First-principles data

ωB97M-V//ωB97X-D3(BJ) predicts that the gas-phase dissociative electron attachment e⁻ + RuH(CO)4 → Ru(CO)4⁻ + H (remark: not checked against measurements; far from the other functionals) has a thermochemical threshold E<sub>th</sub>(0 K) of 0.73 eV. HSE06 + transition-state theory with a kT/h prefactor predicts that a Si3≡C• dangling bond near the SiO<sub>2</sub>/4H-SiC polar-face interfaces, model 2 (0.8 Å into the 4H-SiC from interface 2, the C face, (000-1), of 4H-SiC against SiO2, total charge 0, reaction: C• + H2 → C-H + H) (remark: one path at one site in one model; this method missed its lab check) has a log10 of the ZPE-corrected forward rate constant in s⁻¹ at 125 °C of 1.4, a log10 of the ZPE-corrected forward rate constant in s⁻¹ at 400 °C of 6.3, a log10 k_−1 (k_−1 in s⁻¹, reverse step, ZPE-corrected) at 125 °C of 3.4 and a log10 k_−1 (k_−1 in s⁻¹, reverse step, ZPE-corrected) at 400 °C of 7.5. r²SCAN on HSE06 geometries predicts that Nb<sub>i</sub> in diamond cubic Si (space group Fd-3m, cubic) (charge 0, spin 1/2, about C3v symmetry, nucleus: Si with 4 Si at 2.36 Å, 5.93 Å from the atom with the most spin, mean of 3 alike) (remark: sensitive to the k-mesh) has an atomic spin population (Voronoi partitioning) of 0.007 electrons. PBEsol ΔSCF on r²SCAN+rVV10 geometries gives a Si atom (in C3H9Si; bonded to 3 C, and to N of the surface) of reacted SiHMe3 (split into C3H9Si (on N) and H (on Si)) on a-Si<sub>3</sub>N<sub>4</sub> with 4.3 NH<sub>2</sub>/nm² and 4.3 NH/nm² (surface coverage 0.86 nm⁻²) (remark: not checked against measurements; one small patch, and a learned potential made the glass; the surface is metastable, as it has a lower form; other products may be lower) a core-level Si 2p3/2 binding-energy shift (relative to Si bonded to H and 3 C in gaseous SiHMe3) of -1.30 eV. ωB97M-V//r²SCAN+rVV10 gives the reaction O-[C4H12NSi]* + HfCl4 → O-HfCl3* + [C4H12NSi]Cl at a full inhibitor layer of bis(dimethylamino)dimethylsilane (bound by SiMe2(NMe2)2 + H* → SiC4H12N* + C2H7N; 1.7 per nm²) on amorphous HfO<sub>2</sub> with 6.7 OH/nm² (simulation cell cross-section 1.19 nm²) (remark: not checked against measurements; an unconfirmed saddle; one patch of a glass that a learned potential made) an E<sub>TS</sub> relative to the separated reactants of 0.76 eV and a transition-state energy relative to the adsorbed state of 3.28 eV. optB88-vdW//rev-vdW-DF2 predicts that the reaction MoHCp(CO)3* + O* → MoH(cyclo[CCHCHCHCH])(CO)3* + OH* on Mo(110) (remark: the same calculation in rev-vdW-DF2 missed its lab check; a much lower path may exist) has an activation barrier with respect to the separately adsorbed reactants of 3.06 eV. PBEsol + transition-state theory with r²SCAN vibrations gives V_Ca on the Ca/Si-terminated (001) surface of CrB-type CaSi (unreconstructed surface) (remark: the same calculation in r2SCAN missed its lab check on pure metals' adatoms; its lowest form is Si vacancy plus Si on Ca's site; a lower path may exist; this ideal face wouldn't be stable in equilibrium) a lg D<sub>defect</sub> (D in cm²/s, 300 °C, ⊥ [100]) of -24.0. r²SCAN+rVV10 gives the reaction CH3* + H* → CH4(g) (recombinative desorption) at two neighbouring top atoms (Si-CH3 and Si-H) on otherwise H-covered 4H-SiC(0001) (0.98 nm² cell) (remark: this method missed its lab check on barriers; a spin crossing wasn't calculated) an activation energy E<sub>a</sub> of 3.43 eV and a reverse barrier from the adsorbed products of 0.11 eV. rev-vdW-DF2 gives an ordered monolayer of the carboxylic acid C12H24O2 (R-COOH → RCOO* + ½ H2, R = undecyl) on (111) face of bare copper (coverage 5.21 molecules nm⁻², 2 per surface cell) (remark: not checked against measurements) a per-molecule reaction energy ΔE<sub>r</sub> (from the uncoated surface and gaseous reactant, ΔE<sub>r</sub> < 0 favorable) of -1.46 eV, a reaction energy per unit area relative to the uncoated surface and gas-phase molecules (negative = favorable) of -7.6 eV/nm² and a work function of the surface without the monolayer of 5.07 eV. PBE0-D3(BJ) predicts that gaseous SnCl4(NHMe2) has a dipole moment of the molecule, μ of 6.62 D, an E<sub>HOMO</sub> of -8.56 eV, a calculated HOMO–LUMO gap of 5.98 eV, a vibrational zero-point energy of 265.9 kJ/mol, a molar entropy under standard conditions of pressure, 298 K of 473 J/(mol K) and a harmonic wavenumber of the strongest infrared band of 364 cm⁻¹. r²SCAN+rVV10 predicts that a surface Ga atom (bonded to 3 O, and to Cl of the adsorbate; 0.1 Å below the adsorbate-free surface's top heavy atom; one of 2 alike) beside the adsorbed product of the step MoO2Cl2 → MoO2Cl* + Cl* on pristine β-Ga<sub>2</sub>O<sub>3</sub>(010) (surface coverage 0.73 nm⁻²) (remark: the surface is metastable, as it has a lower form; the product may have lower forms) has a Ga-O bond length (min) of 1.79 Å, a length of the longest gallium–oxygen bond of 1.86 Å and a Ga(surface)-Cl(adsorbate) bond distance of 2.40 Å. r²SCAN+rVV10 gives the reaction H* + H* → H2(g) (recombinative desorption) at two neighbouring top atoms (C-H and C-H) on H-covered diamond(111) (slab area 0.88 nm² per cell) (remark: its k-points omit Γ, so the gap may be too wide) a top of the slab's occupied states referenced to vacuum before the step of -3.99 eV, a position of the initial slab's lowest empty electronic state relative to E<sub>vac</sub> of -0.60 eV and a post-reaction HOMO level of the slab relative to E<sub>vac</sub> (any gaseous by-product removed) of -4.00 eV. DD-PBE0 gives amorphous indium gallium oxide (3:1 In:Ga) with one O replaced by N (O site, original bond lengths 1.82 Å (Ga), 2.23 Å (In), 2.24 Å (In), Fermi energy at the CBM, relative to ½N<sub>2</sub> and ½O<sub>2</sub>) (remark: a learned potential made the glass; not checked against measurements, and a related check on crystals missed; one site in one model) an E<sub>form</sub>, charge state +1 of 5.21 eV and an E<sub>form</sub>, charge state -1 of 3.62 eV. HSE06+D3(BJ)//r²SCAN+rVV10 gives one adsorbed Ru atom on the bare (10-10) surface of AlN (no reaction with the surface) (remark: the same calculation in r2SCAN+rVV10 missed its lab check) an adatom adsorption energy vs. free atom, sign chosen so that positive means bound of 2.96 eV. scalar-relativistic r²SCAN gives a neutral Mo atom interacting with a neutral Rh atom in vacuum (lowest electronic state found, relative to the separated-atom limit) (remark: not checked against measurements) a two-body interaction energy at 0.7 Å separation of 916.8 eV, a two-body interaction energy at 0.8 Å separation of 535.2 eV, a two-body interaction energy at 0.9 Å separation of 312.2 eV, a two-body interaction energy at 1 Å separation of 185.3 eV, a two-body interaction energy at 1.1 Å separation of 110.9 eV and a two-body interaction energy at 1.2 Å separation of 66.01 eV. HSE06 on r²SCAN geometries predicts that an O atom (bonded to 1 In and 2 Ga; 3.56 Å from the defect) at interstitial H (charge -1; as H on metal; nearest metals Ga at 1.7 Å, In at 2.0 Å, In at 2.7 Å, Ga at 3.0 Å and In at 3.6 Å) in amorphous ternary oxide containing indium and gallium in a mole ratio of 1 to 1 (remark: such values missed their lab check; a learned potential made the glass; usually not the lowest form at this charge) has a C_Q (e²qQ/h) of ¹⁷O of 5.68 MHz. scalar-relativistic r²SCAN gives a neutral He atom interacting with a neutral Tl atom in vacuum (lowest of the calculated electronic states) a HOMO energy at 0.35 Å of -5.13 eV, a HOMO energy at 0.4 Å of -5.08 eV, a HOMO energy at 0.45 Å of -5.05 eV, a HOMO energy at 0.5 Å of -5.03 eV, a HOMO energy at 0.6 Å of -4.96 eV and a HOMO energy at 0.7 Å of -4.51 eV. rev-vdW-DF2//r²SCAN+rVV10 predicts that the reaction O-H* + Hf(OiPr)4 → O-Hf(OiPr)3* + iPrOH (Hf(OiPr)4 = tetraisopropoxohafnium) at a full inhibitor layer of bis(dimethylamino)dimethylsilane (bound by SiMe2(NMe2)2 + H* → SiC4H12N* + C2H7N; 2.1 per nm²), less one molecule per cell, on amorphous SiO<sub>2</sub> with 4.1 OH/nm² (simulation cell cross-section 1.45 nm²) (remark: not checked against measurements; one patch of a glass that a learned potential made; the reference layer relaxed to a lower form; the slab has a lower form) has an energy of the adsorbed products relative to the separated reactants of -1.51 eV. r²SCAN with semicore states gives an O atom (bonded to 1 In, 1 Ga and 2 Zn at 1.86 to 2.20 Å) (the lower in coupling of 2 such) in amorphous phase of In-Ga-Zn-O with 2:1:3 cation stoichiometry (pristine, quenched model 2) (remark: such values missed their lab check; a learned potential made the glass) a C_Q (e²qQ/h) of ¹⁷O of -2.58 MHz. PBEsol+SOC + Landauer transport predicts that the fcc Ir(111) / 3.5 N atoms per nm² / fcc Ir(111) junction (listed from the bottom up, close-packed rows parallel, the two leads aligned) (remark: the same calculation in r2SCAN missed its lab check on sharp joins of pure metals; an idealized interface) has an area-specific resistance of 0.287 fΩ m², a mean electron reflectivity of 34.2 % and a ballistic Landauer conductance per unit area of 1.192 ×10¹⁵ S/m². DFT-r2SCAN gives the 6 Zn atoms in amorphous phase of In-Ga-Zn-O with 10:1:1 cation stoichiometry (pristine, quenched model 2) (remark: not checked against measurements; a learned potential made the glass) a width (standard deviation) of the distribution of initial-state 1s shifts over zinc atoms of 0.29 eV, a lowest Zn 1s binding energy relative to the mean over Zn atoms (initial state) of -0.49 eV and a largest upward shift of the Zn 1s core-level binding energy from its site-averaged value (initial-state model) of 0.41 eV. DFT (LDA) gives calcium-doped Hf<sub>0.5</sub>Zr<sub>0.5</sub>O<sub>2</sub> in the polar Pca2_1 phase, Ca on 6.25% of cation sites with compensating V_O on 3.12% of O sites (one Hf<sub>15</sub>Zr<sub>15</sub>Ca<sub>2</sub>O<sub>62</sub> quasi-random supercell as a single-domain (001) film, equibiaxial strain of -2%, Voigt axes set with 1 on the long axis and 3 on the polarization vector counted from the fluorite structure) (remark: not checked against measurements) a piezoelectric modulus d<sub>33</sub>,f of a laterally clamped film along the surface normal of -1.69 pm/V. DFT-HSE06 predicts that oxygen interstitial (O_i) in a-InGaZnO<sub>4</sub> quenched at a rate of 270 K/ps (at a site where it rests at charge 0 as a peroxide ion, with O bonded to Ga at 1.84 Å, Zn at 2.01 Å, and O bonded to In at 2.13 Å) (remark: a learned potential made the glass; not checked against measurements, and a related check on crystals missed; a single hole may be bound too weakly; one site in one model; a lower form of another sort isn't counted) has an effective electron–electron correlation energy U of -0.57 eV. r²SCAN-D4//ωB97X-D3(BJ) predicts that the gas-phase ion-pair formation e⁻ + SiF2(NMe2) → SiF2⁻ + NMe2⁺ + e⁻ (remark: not checked against measurements; a ground state's spin is unsure; the ion is taken intact, though it has a lower isomer) has a thermochemical threshold E<sub>th</sub>(0 K) of 10.28 eV. HSE06 on r²SCAN geometries predicts that a Zn atom (neighbours O at 1.95, 1.99, 2.04 and 2.44 Å; nearest metal Zn at 2.97 Å; 1.84 Å from the defect) at an O vacancy (charge +1; the missing O was bonded to 4 Zn; nearest metals Zn at 1.8 Å, Zn at 1.8 Å, Zn at 1.9 Å, Zn at 2.1 Å and Ga at 3.4 Å) in amorphous phase of In-Ga-Zn-O with 5:1:6 cation stoichiometry (remark: not checked against measurements; a learned potential made the glass; it may ionize in a larger cell; the isotropic part lacks core polarization; this form is never the stable one in HSE06) has an a<sub>iso</sub>(⁶⁷Zn) of 150 MHz, a ⁶⁷Zn hyperfine coupling A<sub>xx</sub> (smallest-magnitude principal value) of 143 MHz, an intermediate-magnitude ⁶⁷Zn A-tensor principal component of 144 MHz and a ⁶⁷Zn hyperfine coupling A<sub>zz</sub> (largest-magnitude principal value) of 164 MHz. LAK on r²SCAN geometries predicts that an O atom (bonded to 1 Ga and 2 Zn; 2.90 Å from the defect) at an O vacancy holding one H (charge -1; as H on metal; the missing O was bonded to 2 In and 2 Zn; nearest metals Zn at 1.6 Å, In at 1.9 Å, Zn at 2.3 Å, In at 2.8 Å and Zn at 3.5 Å) in amorphous phase of In-Ga-Zn-O with 1:1:2 cation stoichiometry (remark: such values missed their lab check; a learned potential made the glass; metals trap two of the electrons, and in HSE06 such forms are almost never as stable as charge +1) has a C_Q (e²qQ/h) of ¹⁷O of 4.14 MHz. transition-state theory on r²SCAN-D4//PBE0-D3(BJ) with Lindemann falloff gives the gas-phase reaction Al(C2H5)2I → AlH(C2H5)I + C2H4 (remark: the same calculation in ωB97M-V missed its lab check on main-group rates; the saddle lies below the separated products) a log10(k/s⁻¹) at 300 °C and 100 Pa N<sub>2</sub> of 1.7. r²SCAN-D4//ωB97X-D3(BJ) predicts that the gas-phase dissociative ionization e⁻ + Ge(dmamp) → Ge + dmamp⁺ (rearranged) + 2 e⁻ (dmamp: 1-dimethylamino-2-methyl-2-propoxo) (remark: not checked against measurements; an atom's spin-orbit lowering may be too small) has a thermochemical threshold E<sub>th</sub>(0 K) of 9.10 eV. DFT-HSE06 gives an O atom (bonded to 2 Si at 1.61 to 1.65 Å with an angle of 138°; 2.4 Å from the defect's centre; 0.3 Å into the amorphous SiO2 from the interface) at an O vacancy with added H (charge 0; spin moment 1 μB; 1.1 Å into the Si from the interface) in a stack of SiO<sub>2</sub>/Si(001) (model 2) (remark: one small model of the interface; the passivant doesn't stay bonded at the defect) a ground-state intrinsic atomic orbital charge q<sub>IAO</sub> of O of -0.90 e. RPBE predicts that Ti at the (11-21)[1-100] symmetric tilt grain boundary of hcp Ru (solute coverage of one atom per 0.84 nm²) (remark: only its sign in r2SCAN was checked against measurements) has a Rice-Wang change in cleavage work per impurity atom (negative when embrittling), impurity at its minimum-energy site on either cleaved surface of -0.37 eV. PBEsol (partly with r²SCAN force constants) + T-matrix and Boltzmann transport predicts that Mg<sub>Si</sub> in zinc-blende GeSi (space group F-43m, cubic) (modeled as ordered, q = -2 defects at 1E20/cm³, no phonon scattering by electrons or holes) (remark: the same calculation in r2SCAN missed its lab check on dopants that give free carriers; the change in the bonds probably reaches beyond the atoms calculated; the real, disordered material conducts heat much less well) has a lattice thermal conductivity κ<sub>L</sub> at 300 K in the mass-only approximation for defect scattering of 108 W m⁻¹ K⁻¹ and a lattice thermal conductivity at 300 K with defect scattering from force-constant changes only of 41.8 W m⁻¹ K⁻¹. harmonic transition-state theory on optB88-vdW//rev-vdW-DF2 predicts that the surface reaction CHNH_ads → CH_ads + NH_ads at the Al/Ir-terminated (110) surface of IrAl (remark: the same calculation in rev-vdW-DF2 missed its lab check on barriers) has a log10(k<sub>f</sub>/s⁻¹) at 200 °C of 0.2, a log10(k<sub>f</sub>/s⁻¹) at 300 °C of 2.4, a log10(k<sub>f</sub>/s⁻¹) at 400 °C of 4.0 and a log10 k<sub>b</sub> (s⁻¹ per site, unit coverages) at 300 °C of 3.3.